Computed values

At the PBEsol ΔSCF on r2SCAN+rVV10 geometries level, a surface Si atom (bonded to 3 Si, and to C of the adsorbate; 2.0 Å below the adsorbate-free surface's top heavy atom) beside reacted AlMe3 (split into C2H6AlCl (with Cl from the slab, with no bond to the surface) and CH3 (on Si)) on Si(111) with a full monolayer of Cl, one bound to each top Si atom (surface coverage 0.87 nm⁻²) (remark: its lab check passed, but had no case like this; other products may be lower) shows a core-level Si 2p3/2 binding energy (from the vacuum level of the adsorbate-free surface, calibrated to one measured line) of 105.22 eV and a core-level Si 2p3/2 binding-energy shift (relative to the substrate's own line) of 0.09 eV.

According to r2SCAN ΔSCF on r2SCAN+rVV10 geometries, a surface Si atom (bonded to 3 O, and to O of the adsorbate; 1.8 Å below the adsorbate-free surface's top heavy atom) beside reacted HCHO (turned into CH3O2 (with OH from the slab, on Si)) on (101) face of alpha-cristobalite SiO₂ carrying 4.9 hydroxyls per square nanometre as single silanols (surface coverage 0.61 nm⁻²) (remark: its lab check passed, but had no case like this; other products may be lower) has a core-level Si 2p3/2 binding energy (from the vacuum level of the adsorbate-free surface, calibrated to one measured line) of 108.55 eV, a core-level Si 2p3/2 binding-energy shift (relative to the substrate's own line) of -0.10 eV, an initial-state part of the Si 2p3/2 shift (relative to the substrate's own line) of -0.10 eV and a final-state (screening) part of the Si 2p3/2 shift (relative to the substrate's own line) of 0.00 eV.

At the r2SCAN ΔSCF on r2SCAN+rVV10 geometries level, a surface Si atom (bonded to 3 Co and 3 Si, and to N of the adsorbate; 0.1 Å below the adsorbate-free surface's top heavy atom) beside intact adsorbed N2H4 on clean Si-Co-Si trilayer-terminated CoSi₂(111) (surface coverage 0.91 nm⁻²) (remark: its lab check passed, but had no case like this) shows a core-level Si 2p3/2 binding energy (from the Fermi level, calibrated to one measured line) of 99.43 eV, a core-level Si 2p3/2 binding-energy shift (relative to the substrate's own line) of 0.04 eV, an initial-state part of the Si 2p3/2 shift (relative to the substrate's own line) of 0.04 eV and a final-state (screening) part of the Si 2p3/2 shift (relative to the substrate's own line) of 0.00 eV.

According to r2SCAN ΔSCF on r2SCAN+rVV10 geometries, a surface Si atom (bonded to 4 Ni and Si, and to O of the adsorbate; level with the adsorbate-free surface's top heavy atom) beside intact adsorbed MoOCl4 on bare, unpassivated NiSi(010) (space group No. 62, Pnma setting, b shortest) (surface coverage 0.89 nm⁻²) (remark: its lab check passed, but had no case like this; the thin slab distorts; the surface is metastable, as it has a lower form; at best metastable, as a reacted form is lower) has a core-level Si 2p3/2 binding energy (from the Fermi level, calibrated to one measured line) of 99.79 eV, a core-level Si 2p3/2 binding-energy shift (relative to the substrate's own line) of 0.23 eV, an initial-state part of the Si 2p3/2 shift (relative to the substrate's own line) of -0.01 eV and a final-state (screening) part of the Si 2p3/2 shift (relative to the substrate's own line) of 0.24 eV.